Computed values

1. amorphous indium gallium zinc oxide with an atomic ratio of In:Ga:Zn = 4:1:1, O atom (neighbours In at 2.12 Å (which has 6 O), In at 2.14 Å (5 O), In at 2.17 Å (6 O), In at 2.29 Å (6 O)), defect-free, quenched sample 5, 1 eV broadening, energy scale calibrated to ZnO's measured peak: LAK with a full core hole on r²SCAN geometries (remark: not checked against measurements; a learned potential made the glass) peak cross-section of the O K-edge absorption (1st of 3 peaks) 1.09 Mb, peak cross-section of the O K-edge absorption (2nd of 3 peaks) 0.76 Mb, peak cross-section of the O K-edge absorption (3rd of 3 peaks) 0.89 Mb
2. amorphous indium gallium zinc oxide with an atomic ratio of In:Ga:Zn = 1:3:6, O atom (neighbours Ga at 1.88 Å (which has 4 O), Zn at 2.00 Å (4 O), Zn at 2.04 Å (4 O), Zn at 2.10 Å (4 O)), defect-free, quenched sample 7, 1 eV broadening, energy scale calibrated to ZnO's measured peak: LAK with a full core hole on r²SCAN geometries (remark: not checked against measurements; a learned potential made the glass) peak cross-section of the O K-edge absorption (the only peak) 1.21 Mb
3. amorphous oxide of In and Zn in the atomic ratio 1:5, O atom (neighbours Zn at 1.96 Å (which has 4 O), Zn at 1.97 Å (4 O), Zn at 2.02 Å (5 O), In at 2.14 Å (6 O)), defect-free, quenched sample 5, 1 eV broadening, energy scale calibrated to ZnO's measured peak: LAK with a full core hole on r²SCAN geometries (remark: not checked against measurements; a learned potential made the glass) peak cross-section of the O K-edge absorption (1st of 3 peaks) 0.94 Mb, peak cross-section of the O K-edge absorption (2nd of 3 peaks) 0.96 Mb, peak cross-section of the O K-edge absorption (3rd of 3 peaks) 0.42 Mb
4. amorphous In-Zn oxide (In:Zn = 1:2), O atom (neighbours Zn at 1.98 Å (which has 4 O), In at 2.18 Å (5 O), In at 2.23 Å (6 O), Zn at 2.24 Å (3 O); 3.2 Å from the defect) at an O vacancy (charge 0; the missing O was bonded to 3 Zn; nearest metals Zn at 1.5 Å, Zn at 1.7 Å, Zn at 1.7 Å, Zn at 2.9 Å and Zn at 3.2 Å), 1 eV broadening, energy scale calibrated to ZnO's measured peak: r²SCAN with half a core hole (remark: not checked against measurements; a learned potential made the glass) peak cross-section of the O K-edge absorption (1st of 2 peaks) 1.17 Mb, peak cross-section of the O K-edge absorption (2nd of 2 peaks) 0.47 Mb
5. amorphous oxide of Ga and Zn in the atomic ratio 1:5, O atom (neighbours Ga at 1.85 Å (which has 4 O), Zn at 1.98 Å (4 O), Zn at 1.98 Å (4 O), Zn at 2.33 Å (5 O)), defect-free, quenched sample 7, 1 eV broadening, energy scale calibrated to ZnO's measured peak: r²SCAN with half a core hole (remark: not checked against measurements; a learned potential made the glass) peak cross-section of the O K-edge absorption (1st of 2 peaks) 1.24 Mb, peak cross-section of the O K-edge absorption (2nd of 2 peaks) 0.49 Mb
6. amorphous oxide of In and Zn in the atomic ratio 2:1, O atom (neighbours In at 2.13 Å (which has 5 O), In at 2.16 Å (6 O), In at 2.18 Å (6 O)), defect-free, quenched sample 3, 1 eV broadening, energy scale calibrated to ZnO's measured peak: r²SCAN with half a core hole (remark: not checked against measurements; a learned potential made the glass) peak cross-section of the O K-edge absorption (1st of 3 peaks) 1.07 Mb, peak cross-section of the O K-edge absorption (2nd of 3 peaks) 0.91 Mb, peak cross-section of the O K-edge absorption (3rd of 3 peaks) 0.99 Mb
7. amorphous oxide of In and Ga in the atomic ratio 1:2, O atom (neighbours Ga at 2.02 Å (which has 4 O), In at 2.10 Å (5 O), Ga at 2.20 Å (5 O), In at 2.23 Å (5 O); 2.4 Å from the defect) at an O vacancy (charge 0; the missing O was bonded to 3 In and 1 Ga; nearest metals Ga at 1.8 Å, In at 2.0 Å, In at 2.0 Å, In at 2.8 Å and In at 3.6 Å), 1 eV broadening, energy scale calibrated to ZnO's measured peak: LAK with a full core hole on r²SCAN geometries (remark: not checked against measurements; a learned potential made the glass) peak cross-section of the O K-edge absorption (1st of 4 peaks) 1.21 Mb, peak cross-section of the O K-edge absorption (2nd of 4 peaks) 0.56 Mb, peak cross-section of the O K-edge absorption (3rd of 4 peaks) 0.60 Mb, peak cross-section of the O K-edge absorption (4th of 4 peaks) 0.38 Mb
8. amorphous oxide of Ga and Zn in the atomic ratio 1:2, O atom (neighbours Zn at 1.91 Å (which has 4 O), Zn at 1.96 Å (5 O), Zn at 1.99 Å (5 O), Zn at 2.00 Å (5 O)), defect-free, quenched sample 3, 1 eV broadening, energy scale calibrated to ZnO's measured peak: LAK with a full core hole on r²SCAN geometries (remark: not checked against measurements; a learned potential made the glass) peak cross-section of the O K-edge absorption (1st of 3 peaks) 1.13 Mb, peak cross-section of the O K-edge absorption (2nd of 3 peaks) 0.52 Mb, peak cross-section of the O K-edge absorption (3rd of 3 peaks) 0.45 Mb
9. amorphous indium gallium zinc oxide with an atomic ratio of In:Ga:Zn = 3:2:1, O atom (neighbours Ga at 1.85 Å (which has 4 O), In at 2.21 Å (6 O), In at 2.21 Å (6 O), Ga at 2.22 Å (5 O)), defect-free, quenched sample 4, 1 eV broadening, energy scale calibrated to ZnO's measured peak: LAK with a full core hole on r²SCAN geometries (remark: not checked against measurements; a learned potential made the glass) peak cross-section of the O K-edge absorption (1st of 3 peaks) 0.90 Mb, peak cross-section of the O K-edge absorption (2nd of 3 peaks) 0.85 Mb, peak cross-section of the O K-edge absorption (3rd of 3 peaks) 0.51 Mb
10. amorphous Ga-Zn oxide (Ga:Zn = 1:1), O atom (neighbours Ga at 1.84 Å (which has 4 O), Ga at 1.85 Å (4 O), Ga at 2.01 Å (5 O)), defect-free, quenched sample 4, 1 eV broadening, energy scale calibrated to ZnO's measured peak: r²SCAN with half a core hole (remark: not checked against measurements; a learned potential made the glass) peak cross-section of the O K-edge absorption (1st of 2 peaks) 1.38 Mb, peak cross-section of the O K-edge absorption (2nd of 2 peaks) 1.12 Mb
11. amorphous In-Ga oxide (In:Ga = 2:1), O atom (neighbours Ga at 1.89 Å (which has 4 O), Ga at 1.94 Å (4 O), In at 2.39 Å (6 O); 3.24 Å from the defect) at an O vacancy (charge 0; the missing O was bonded to 1 In and 2 Ga; nearest metals In at 1.7 Å, Ga at 1.8 Å, Ga at 2.5 Å, Ga at 3.3 Å and In at 3.4 Å), 1 eV broadening, energy scale calibrated to ZnO's measured peak: r²SCAN with a full core hole (remark: not checked against measurements; a learned potential made the glass; includes a lasting rearrangement of the glass) peak cross-section of the O K-edge absorption (1st of 3 peaks) 1.29 Mb, peak cross-section of the O K-edge absorption (2nd of 3 peaks) 0.67 Mb, peak cross-section of the O K-edge absorption (3rd of 3 peaks) 0.45 Mb
12. amorphous indium gallium zinc oxide with an atomic ratio of In:Ga:Zn = 3:1:1, O atom (neighbours In at 2.03 Å (which has 5 O), In at 2.04 Å (5 O), In at 2.16 Å (6 O); 3.88 Å from the defect) at an O vacancy (charge 0; the missing O was bonded to 1 In and 2 Ga; nearest metals In at 1.4 Å, Ga at 1.8 Å, Ga at 2.3 Å, In at 3.5 Å and In at 3.5 Å), 1 eV broadening, energy scale calibrated to ZnO's measured peak: r²SCAN with half a core hole (remark: not checked against measurements; a learned potential made the glass; it may ionize in a larger cell) peak cross-section of the O K-edge absorption (1st of 3 peaks) 0.89 Mb, peak cross-section of the O K-edge absorption (2nd of 3 peaks) 0.78 Mb, peak cross-section of the O K-edge absorption (3rd of 3 peaks) 0.85 Mb